Computed values

* (1 1 0)-oriented zinc blende MgTe surface, atoms: as cut, against: water: r2SCAN+rVV10 semilocal ionisation energy 5.27 eV, semilocal electron affinity 2.18 eV
* LiCdAsO4 in Pnma, (201) surface: r2SCAN+rVV10 (remark: about 0.5 eV less on a face of like energy) semilocal ionisation energy 7.02 eV, semilocal electron affinity 3.94 eV
* (0 1 0)-oriented CdAsP surface in #33: r2SCAN+rVV10 (remark: from the mean of two faces 0.6 eV apart; about 1.1 eV less on a face of like energy) semilocal ionisation energy 5.49 eV, semilocal electron affinity 3.98 eV
* (0 1 0)-oriented ScSeS surface in #12: r2SCAN+rVV10 (remark: about 0.8 eV more on a face of like energy) semilocal ionisation energy 5.19 eV, semilocal electron affinity 3.98 eV
* strontium erbium oxide (SrEr2O4) in #62, (0 1 0) surface plane, atoms: as cut, against: water: r2SCAN+rVV10 (remark: 4f levels left out) semilocal ionisation energy 4.86 eV, semilocal electron affinity 0.57 eV
* (0 1 -1)-oriented As2S3 surface in #2: r2SCAN+rVV10 semilocal ionisation energy 6.05 eV, semilocal electron affinity 4.77 eV
* chalcopyrite MgSnAs2 in I-42d, (110) surface, atoms: as cut: r2SCAN+rVV10 semilocal ionisation energy 4.95 eV, semilocal electron affinity 3.94 eV
* (2 1 0)-oriented SiSe surface in #62: r2SCAN+rVV10 (remark: about 0.4 eV less on a face of like energy) semilocal ionisation energy 4.96 eV, semilocal electron affinity 4.82 eV
* thallium samarium sulfide (TlSmS2) in #166, (10-14) surface plane, against: water: r2SCAN+rVV10 (remark: 4f levels left out) semilocal ionisation energy 4.37 eV, semilocal electron affinity 2.60 eV
* lanthanum magnesium nickel oxide (La2MgNiO6) in #148, (01-12) surface plane, against: InP: r2SCAN+U+rVV10 (remark: a learned potential puts a cut that couldn't be used 0.49 J/m² lower) semilocal ionisation energy 5.10 eV, semilocal electron affinity 3.43 eV, barrier for electrons from InP without a hybrid 0.89 eV, barrier for holes from InP without a hybrid -0.28 eV, limiting barrier from InP without a hybrid -0.28 eV
* (0 0 1)-oriented Li4Ge5O12 surface in #2, atoms: as cut: r2SCAN+rVV10 semilocal ionisation energy 7.38 eV, semilocal electron affinity 3.49 eV
* lead magnesium cadmium oxide (PbMgCdO4) in #91, (0 0 1) surface plane: r2SCAN+rVV10 semilocal ionisation energy 6.26 eV, semilocal electron affinity 5.05 eV
* yttrium indium oxide (Y3InO6) in #206, (1 1 1) surface plane, against: water: r2SCAN+rVV10 semilocal ionisation energy 6.30 eV, semilocal electron affinity 3.36 eV
* (0 1 0)-oriented Ga2AlAsSe3 surface in #8: r2SCAN+rVV10 semilocal ionisation energy 5.63 eV, semilocal electron affinity 4.47 eV
* (1 0 0)-oriented Mg4Te3Se surface in #115: r2SCAN+D3 semilocal ionisation energy 6.14 eV, semilocal electron affinity 3.30 eV
* magnesium cadmium sulfide (MgCd3S4) in #31, (0 1 0) surface plane: r2SCAN+rVV10 semilocal ionisation energy 6.58 eV, semilocal electron affinity 4.33 eV
* (0 1 0)-oriented CaFe2O4-type SrY2O4 surface: r2SCAN semilocal ionisation energy 4.60 eV, semilocal electron affinity 0.31 eV
* AgIn3Sb2Te2 in P-4m2, (114) surface: r2SCAN+rVV10 semilocal ionisation energy 4.78 eV, semilocal electron affinity 4.53 eV
* CuTiF6 in P-1, (010) surface: r2SCAN+rVV10 semilocal ionisation energy 8.05 eV, semilocal electron affinity 6.91 eV
* (0 1 0)-oriented wurtzite-derived MgGeN2 surface, atoms: as cut: r2SCAN+rVV10 semilocal ionisation energy 5.94 eV, semilocal electron affinity 2.59 eV
* rubidium gadolinium tungsten oxide (RbGdW2O8) in #15, (0 1 0) surface plane, atoms: as cut: r2SCAN+U+rVV10 semilocal ionisation energy 3.36 eV, semilocal electron affinity -0.77 eV
* (0 1 0)-oriented α-Ga4GeO8 surface: r2SCAN+rVV10 semilocal ionisation energy 7.34 eV, semilocal electron affinity 4.24 eV
* chalcopyrite AgGaS2 in I-42d, (110) surface: r2SCAN+rVV10 semilocal ionisation energy 6.06 eV, semilocal electron affinity 4.42 eV
* magnesium nickel tantalum oxide (Mg2Ni2Ta2O9) in #165, (01-12) surface plane: r2SCAN+U+rVV10 semilocal ionisation energy 7.07 eV, semilocal electron affinity 3.09 eV